First-principles data

At the PBEsol ΔSCF on r2SCAN+rVV10 geometries level, a surface Mo atom (bonded to 10 Mo, and to 2 F and W of the adsorbate; 0.1 Å below the adsorbate-free surface's top heavy atom) beside intact adsorbed WF6 on bare Mo(110) (coverage 0.89 per nm²) (remark: its lab check passed, but had no case like this; partly dissociated, with a bond stretched by over 18%; at best metastable, as a reacted form is lower) shows a core-level Mo 3d5/2 binding energy (from the Fermi level, calibrated to one measured line) of 227.88 eV and a core-level Mo 3d5/2 binding-energy shift (relative to the substrate's own line) of -0.01 eV.